Calculations on an In atom (bonded to 6 O at 2.16 to 2.31 Å) in amorphous indium zinc oxide with an atomic In:Zn ratio of 1:3 (defect-free, melt-quenched sample 6) with r2SCAN with semicore states (remark: such values missed their lab check, which had only other elements; a learned potential made the glass) yield a quadrupole coupling constant C_Q of ¹¹⁵In of 94 MHz.

With HSE06 on r2SCAN geometries, we obtain for an In atom (bonded to 5 O; 2.88 Å from the defect) at an O vacancy (charge +2; the missing O was bonded to 2 In and 1 Zn; nearest metals Zn at 2.2 Å, In at 2.3 Å, In at 2.9 Å, Ga at 3.0 Å and In at 3.6 Å) in amorphous 10:1:1 indium-gallium-zinc oxide (remark: such values missed their lab check, which had only other elements; a learned potential made the glass) a quadrupole coupling constant C_Q of ¹¹⁵In of 400 MHz.

Calculations on an In atom (bonded to 5 O; 2.03 Å from the defect) at an O vacancy (charge +2; the missing O was bonded to 3 In and 1 Ga; nearest metals In at 2.0 Å, In at 2.0 Å, Ga at 2.2 Å, In at 2.6 Å and Ga at 3.7 Å) in amorphous In-Ga oxide (In:Ga = 3:1) with LAK on r2SCAN geometries (remark: such values missed their lab check, which had only other elements; a learned potential made the glass) yield a quadrupole coupling constant C_Q of ¹¹⁵In of -169 MHz.

With HSE06 on r2SCAN geometries, we obtain for an In atom (bonded to 6 O; to 5 O without the defect; 2.80 Å from the defect) at interstitial H (charge -1; as a hydroxyl; nearest metals Ga at 2.3 Å, In at 2.8 Å, In at 2.8 Å, In at 2.9 Å and Ga at 2.9 Å) in amorphous 2:3:1 indium-gallium-zinc oxide (remark: such values missed their lab check, which had only other elements; a learned potential made the glass; metals trap two of the electrons, and in HSE06 such forms are almost never as stable as charge +1; includes a lasting rearrangement of the glass) a quadrupole coupling constant C_Q of ¹¹⁵In of -346 MHz.

Calculations on an In atom (bonded to 5 O at 2.09 to 2.21 Å) in amorphous indium gallium oxide with an atomic In:Ga ratio of 2:1 (defect-free, melt-quenched sample 7) with r2SCAN with semicore states (remark: such values missed their lab check, which had only other elements; a learned potential made the glass; the sign means little, as η is near 1) yield a quadrupole coupling constant C_Q of ¹¹⁵In of -217 MHz.

Calculations on an In atom (bonded to 5 O at 2.07 to 2.22 Å) (the higher in coupling of 2 such) in amorphous indium zinc oxide with an atomic In:Zn ratio of 5:1 (defect-free, melt-quenched sample 7) with LAK on r2SCAN geometries (remark: such values missed their lab check, which had only other elements; a learned potential made the glass) yield a quadrupole coupling constant C_Q of ¹¹⁵In of 366 MHz.

With r2SCAN meta-GGA, we obtain for an In atom (bonded to 5 O; to 6 O without the defect; 2.83 Å from the defect) at an O vacancy holding two H (charge +2; as one H on metal and a hydroxyl; the missing O was bonded to 2 In, 1 Ga and 1 Zn; nearest metals Zn at 1.8 Å, Ga at 1.9 Å, In at 2.8 Å, In at 2.8 Å and In at 3.2 Å) in amorphous 3:2:1 indium-gallium-zinc oxide (remark: such values missed their lab check, which had only other elements; a learned potential made the glass) a quadrupole coupling constant C_Q of ¹¹⁵In of 296 MHz and an asymmetry parameter η of the electric field gradient tensor of 0.34.

Calculations on an In atom (bonded to 6 O; 2.35 Å from the defect) at interstitial H (charge +1; as a hydroxyl; nearest metals In at 2.4 Å, In at 2.6 Å, In at 2.7 Å, Ga at 2.8 Å and Ga at 2.8 Å) in amorphous 4:1:1 indium-gallium-zinc oxide with LAK on r2SCAN geometries (remark: such values missed their lab check, which had only other elements; a learned potential made the glass; includes a lasting rearrangement of the glass) yield a quadrupole coupling constant C_Q of ¹¹⁵In of -202 MHz.